compound, space group, method, result
YCu2As2O4Se2, C2/m, r2SCAN meta-GGA, occupation n_4p per As atom 1.8; normalized first moment of the occupied As 4p projected density of states about EF -4.78 eV; occupation n_2p per O atom 4.9; normalized first moment of the occupied O 2p projected density of states about EF -4.08 eV; occupation n_4p per Se atom 4.7; normalized first moment of the occupied Se 4p projected density of states about EF -3.29 eV
HfTa2, P63/mmc, r2SCAN meta-GGA, occupation n_5d per Hf atom 2.9; normalized first moment of the occupied Hf 5d projected density of states about EF -1.19 eV; occupation n_5d per Ta atom 4.1; normalized first moment of the occupied Ta 5d projected density of states about EF -1.54 eV
Sr2YbIrO6, P21/c, r2SCAN meta-GGA, occupation n_2p per O atom 5.0; normalized first moment of the occupied O 2p projected density of states about EF -3.64 eV
Tl3Sc(BO3)2, P-3m1, r2SCAN meta-GGA, "occupation n_2p per B atom 1.1; boron 2p band centre (filled states only, valence band top at zero) -4.56 eV; occupation n_2p per O atom 4.9; oxygen 2p band centre (filled states only, valence band top at zero) -2.82 eV"
Ti4Mo2Zn3C3, C2/c, r2SCAN meta-GGA, occupation n_3d per Ti atom 2.9; normalized first moment of the occupied Ti 3d projected density of states about EF -2.25 eV; occupation n_4d per Mo atom 5.3; normalized first moment of the occupied Mo 4d projected density of states about EF -3.08 eV; occupation n_3d per Zn atom 9.9; normalized first moment of the occupied Zn 3d projected density of states about EF -6.89 eV
Rb3K2PuO6, C2/m, r²SCAN+U, "occupation n_4p per Rb atom 5.9; rubidium 4p band centre (filled states only, valence band top at zero) -9.98 eV; occupation n_3p per K atom 6.0; potassium 3p band centre (filled states only, valence band top at zero) -11.89 eV; occupation n_6d per Pu atom 1.7; plutonium 6d band centre (filled states only, valence band top at zero) -2.41 eV"
C6H6BrClKNO3S, P21/c, r²SCAN+rVV10, "occupation n_2p per N atom 3.8; nitrogen 2p band centre (filled states only, valence band top at zero) -2.62 eV; occupation n_1s per H atom 0.6; hydrogen 1s band centre (filled states only, valence band top at zero) -6.11 eV; occupation n_3p per S atom 1.5; sulfur 3p band centre (filled states only, valence band top at zero) -6.91 eV"
Y4Ni3Pt, Pm, r2SCAN meta-GGA, occupation n_4d per Y atom 2.1; normalized first moment of the occupied Y 4d projected density of states about EF -2.15 eV; occupation n_3d per Ni atom 8.9; normalized first moment of the occupied Ni 3d projected density of states about EF -1.73 eV; occupation n_5d per Pt atom 9.0; normalized first moment of the occupied Pt 5d projected density of states about EF -3.83 eV
LiMnO(PO4), P-1, r²SCAN+U, "occupation n_3d per Mn atom 4.8; manganese 3d band centre (filled states only, valence band top at zero) -4.19 eV; occupation n_3p per P atom 1.0; phosphorus 3p band centre (filled states only, valence band top at zero) -6.06 eV; occupation n_2p per O atom 5.0; oxygen 2p band centre (filled states only, valence band top at zero) -3.46 eV"
La7Rh5, C2/m, r2SCAN meta-GGA, occupation n_5d per La atom 2.0; normalized first moment of the occupied La 5d projected density of states about EF -2.09 eV; occupation n_4f per La atom 0.2; normalized first moment of the occupied La 4f projected density of states about EF -2.08 eV; occupation n_4d per Rh atom 8.4; normalized first moment of the occupied Rh 4d projected density of states about EF -2.49 eV
MnC6O6N2H6S2F6, P-1, r²SCAN+U+rVV10, "occupation n_2p per N atom 3.7; nitrogen 2p band centre (filled states only, valence band top at zero) -3.75 eV; occupation n_1s per H atom 0.6; hydrogen 1s band centre (filled states only, valence band top at zero) -5.23 eV; occupation n_3p per S atom 1.4; sulfur 3p band centre (filled states only, valence band top at zero) -6.76 eV"
Hf2TiIn, P4/mmm, r2SCAN meta-GGA, occupation n_5p per In atom 2.5; normalized first moment of the occupied In 5p projected density of states about EF -2.79 eV
Hf3RhAu2Al3, P-62m, r2SCAN meta-GGA, occupation n_5d per Hf atom 3.0; normalized first moment of the occupied Hf 5d projected density of states about EF -2.39 eV; occupation n_4d per Rh atom 8.4; normalized first moment of the occupied Rh 4d projected density of states about EF -3.16 eV; occupation n_5d per Au atom 9.4; normalized first moment of the occupied Au 5d projected density of states about EF -5.84 eV
MgCd5Cl12, C2/m, r²SCAN+rVV10, "occupation n_4d per Cd atom 10; cadmium 4d band centre (filled states only, valence band top at zero) -6.35 eV; occupation n_3p per Cl atom 5.7; chlorine 3p band centre (filled states only, valence band top at zero) -1.37 eV"
Rb2AgPS4, P-1, r²SCAN+rVV10, "occupation n_4p per Rb atom 6.0; rubidium 4p band centre (filled states only, valence band top at zero) -10.45 eV; occupation n_4d per Ag atom 9.8; silver 4d band centre (filled states only, valence band top at zero) -2.93 eV; occupation n_3p per P atom 2.8; occupation n_3p per S atom 4.8"
ordered Hf0.5Ti0.5Sb0.5As0.5, P-6m2, r2SCAN meta-GGA, occupation n_5p per Sb atom 3.7; normalized first moment of the occupied Sb 5p projected density of states about EF -3.17 eV; occupation n_4s per As atom 1.5; normalized first moment of the occupied As 4s projected density of states about EF -12.16 eV; occupation n_4p per As atom 3.8; normalized first moment of the occupied As 4p projected density of states about EF -4.18 eV
EuCrH5, Pnma, r2SCAN meta-GGA, occupation n_1s per H atom 1.1; normalized first moment of the occupied H 1s projected density of states about EF -4.98 eV
AgIrVO6, P-31c, r2SCAN meta-GGA, occupation n_2p per O atom 4.8; normalized first moment of the occupied O 2p projected density of states about EF -4.08 eV
YMgNi, Pmma, r2SCAN meta-GGA, occupation n_4d per Y atom 2.3; normalized first moment of the occupied Y 4d projected density of states about EF -1.90 eV; occupation n_3d per Ni atom 9.0; normalized first moment of the occupied Ni 3d projected density of states about EF -1.80 eV
CrMnIrAl, F-43m, r2SCAN meta-GGA, occupation n_3d per Cr atom 5.1; normalized first moment of the occupied Cr 3d projected density of states about EF -2.48 eV; occupation n_3d per Mn atom 5.5; normalized first moment of the occupied Mn 3d projected density of states about EF -2.95 eV; occupation n_5d per Ir atom 8.1; normalized first moment of the occupied Ir 5d projected density of states about EF -3.33 eV
Pb2CuBr5, C2/c, r²SCAN+rVV10, "occupation n_6s per Pb atom 2.0; lead 6s band centre (filled states only, valence band top at zero) -7.89 eV; occupation n_6p per Pb atom 1.4; occupation n_3d per Cu atom 9.8; copper 3d band centre (filled states only, valence band top at zero) -0.67 eV; occupation n_4p per Br atom 5.4"
ThPb, I41/amd, r2SCAN meta-GGA, occupation n_6p per Pb atom 2.6; normalized first moment of the occupied Pb 6p projected density of states about EF -2.30 eV
Sr2FeF6, P21/c, r²SCAN+U, "occupation n_3d per Fe atom 6.2; iron 3d band centre (filled states only, valence band top at zero) -3.28 eV; occupation n_2p per F atom 5.8; fluorine 2p band centre (filled states only, valence band top at zero) -4.75 eV"
Rb2GeTeSeS, C2/m, r²SCAN+rVV10, "occupation n_4p per Rb atom 6.0; rubidium 4p band centre (filled states only, valence band top at zero) -10.64 eV; occupation n_4s per Ge atom 1.3; germanium 4s band centre (filled states only, valence band top at zero) -9.45 eV; occupation n_4p per Ge atom 2.3; occupation n_5s per Te atom 1.8"
C14H24AuKN2O6S2, P-1, r²SCAN+rVV10, "occupation n_2p per O atom 4.4; oxygen 2p band centre (filled states only, valence band top at zero) -3.85 eV; occupation n_2p per N atom 3.6; nitrogen 2p band centre (filled states only, valence band top at zero) -3.03 eV; occupation n_1s per H atom 0.7; hydrogen 1s band centre (filled states only, valence band top at zero) -5.27 eV"
HfAgGa2, P4/mmm, r2SCAN meta-GGA, occupation n_4p per Ga atom 2.2; normalized first moment of the occupied Ga 4p projected density of states about EF -3.53 eV
Cu2InSn, Amm2, r2SCAN meta-GGA, occupation n_3d per Cu atom 9.7; normalized first moment of the occupied Cu 3d projected density of states about EF -3.45 eV; occupation n_5s per In atom 1.4; normalized first moment of the occupied In 5s projected density of states about EF -5.26 eV; occupation n_5p per In atom 2.2; normalized first moment of the occupied In 5p projected density of states about EF -3.79 eV
LaCo6Si4, P-6m2, r2SCAN meta-GGA, occupation n_3p per Si atom 2.9; normalized first moment of the occupied Si 3p projected density of states about EF -4.15 eV
Ca5Ge2Si, I4/mcm, r2SCAN meta-GGA, occupation n_4s per Ge atom 1.6; normalized first moment of the occupied Ge 4s projected density of states about EF -7.74 eV; occupation n_4p per Ge atom 4.1; normalized first moment of the occupied Ge 4p projected density of states about EF -1.45 eV; occupation n_3p per Si atom 4.3; normalized first moment of the occupied Si 3p projected density of states about EF -1.13 eV
Rb2BiInTe4, I-42m, r²SCAN+rVV10, "occupation n_4p per Rb atom 6.0; rubidium 4p band centre (filled states only, valence band top at zero) -11.53 eV; occupation n_6s per Bi atom 2.0; bismuth 6s band centre (filled states only, valence band top at zero) -11.01 eV; occupation n_6p per Bi atom 2.5; occupation n_5s per In atom 1.1"
Rb2InI3, C2/m, r²SCAN+rVV10, "occupation n_4p per Rb atom 6.0; rubidium 4p band centre (filled states only, valence band top at zero) -10.36 eV; occupation n_5s per In atom 2.0; indium 5s band centre (filled states only, valence band top at zero) -2.45 eV; occupation n_5p per In atom 0.9; occupation n_5p per I atom 5.6"
MgHfZr, I4mm, r2SCAN meta-GGA, occupation n_5d per Hf atom 3.2; normalized first moment of the occupied Hf 5d projected density of states about EF -1.56 eV; occupation n_4d per Zr atom 3.2; normalized first moment of the occupied Zr 4d projected density of states about EF -1.53 eV